Simulation summary

r²SCAN+rVV10 run on film of WN(0001) [P6̄m2] on TaIr₃(111) [Pm3̄m] finished: ideal work of separation = 7.31 J m-2, d_min (film–substrate) = 2.66 angstrom, contact potential difference (CPD) = 0.01 eV
r²SCAN with HSE06 band edges run on crystalline TiN electrode on a-HfSiO₄, with 4.5 O/nm² at the interface (remark: a learned potential made the glass; doubtful) finished: p-SBH = 3.336 eV
r²SCAN+rVV10 run on film of Nb₂Se(001) [C2/m] on C(110) [Fd3̄m] finished: d_min (film–substrate) = 2.10 angstrom
r²SCAN+rVV10 with HSE06 band edges run on InSbS₃(001) [Pnma]/La₂O₃(110) [Ia3̄] heterojunction finished: valence-band edge of the film above that of the substrate = 0.38 eV, conduction-band edge of the film above that of the substrate = -2.38 eV